[DFT-r2SCAN] AlPt8Fe3 (space group C2/m): formation energy = -0.4 eV atom⁻¹
[r²SCAN+rVV10] IrRuSe4 (space group P2_1/c): calculated electronic band gap = 0.0 eV
[DFT-r2SCAN] Fe2Mg8O11 (space group P-1): G-modulus = 112 GPa, Young's modulus = 271 GPa
[DFT-r2SCAN] GaYSrTe4 (space group I4/mcm): ρ_calc = 5.57 g/cm3, decomposition energy (negative if stable) = 218 meV atom⁻¹, crystal binding energy relative to isolated atoms = 3.67 eV atom⁻¹